At the r2SCAN level, the (111) facet of ScSiSb (P4/nmm) shows a specific surface energy of 0.60 J/m².

At the HSE06+D3 level, Hg2(BF4)F3 (C2/m) shows a theoretical minimum direct energy gap of 3.99 eV, a theoretical E_g (with SOC) of 3.89 eV, a volumetric mass density of 5.35 g/cc and an energy above the lowest-energy combination of other phases of 33 meV/atom.

At the r2SCAN level, V2Cr2Tl3NaCl12 (P1) shows a cell volume per atom of 25.8 A^3/atom.

According to r2SCAN, the (010) facet of ZrSc2Ge3 (Cmcm) has a specific surface energy of 1.21 J/m².

According to HSE06, Nb4AlLaSr3SiO14 (P2_1) has a theoretical energy gap of 2.34 eV.

According to r2SCAN, ZrSrSiO5 (C2/c) (non-spin-polarized) has an elastic shear modulus of 56.2 GPa and an E of 146 GPa.

According to rev-vdW-DF2, Sn3AlPt3CuTe4 (P1) has a volumetric mass density of 9.29 g/cc, an energy above the lowest-energy combination of other phases of 91 meV/atom and a DOS at the Fermi level of 0.09 per eV per atom.

According to PBEsol, Hf3Lu2 (Cmcm) (compare: mixture) has a GGA-PBEsol atomic volume of 23.63 A^3/atom and a formation energy calculated with the PBEsol functional of 0.026 eV/atom.

According to r2SCAN, the (001) facet of Ni2CoTa (Cmcm) has a specific surface energy of 2.57 J/m².

According to r2SCAN, Al5Ni29P5 (Pmmm) has a bulk modulus of 206 GPa.

According to r2SCANh, HgRb2H4 (Pnma) has a theoretical minimum direct energy gap of 4.59 eV, a theoretical E_g (with SOC) of 4.40 eV and a volumetric mass density of 4.37 g/cc.

At the r2SCANh level, Bi5Hf2Ta15Nb2O54 (P1) shows a theoretical energy gap of 3.78 eV.

At the r2SCAN level, Cu2Ti2Sc2C3 (P-3m1) shows a cell volume per atom of 12.8 A^3/atom.

According to r2SCAN+rVV10, PbSnP4N8 (Pc) has a formation energy of -0.52 eV/atom.

At the r2SCAN level, Zn7Ge(SH)8Cl8 (P1) shows a formation energy of -0.77 eV/atom.

At the G0W0@r2SCAN, before the exciton level, ZnSiO3 ilmenite shows a theoretical G0W0 band gap without excitonic effects of 6.90 eV.

According to HSE06+D3, Cu2Al2TeSe3 (Fmm2) has a theoretical energy gap of 1.83 eV.

At the HSE06 level, Cu2SrO4 (Cmmm) shows a magnetic moment per atom of 0.00 μB/atom.

According to r2SCAN+rVV10, Ga3InTe4 (Pm) has a bulk modulus of 23 GPa.

At the r2SCAN level, Ti48Si15Bi (P-6m2) shows a formation energy of -0.45 eV/atom.

According to r2SCAN, Ti2BaAs2O (P4/mmm) has an area-averaged γ of the equilibrium crystal shape (ECS) of 0.85 J/m², a flatness of the minimum-surface-energy crystal shape of 1.52, a degree of elongation of the equilibrium particle shape of 1, a sphericity of the Wulff shape of 0.92 and a formation energy of a 5-nanometer particle of -1.674 eV/atom.

According to r2SCAN, Co4PaB (P6/mmm) has a cell volume per atom of 12.0 A^3/atom.

According to r2SCAN, the (010) facet of Hf2Ca3O7 (Cmc2_1) has a specific surface energy of 1.28 J/m².

According to HSE06, GeAs2O7 (Pa-3) has a theoretical energy gap of 4.31 eV.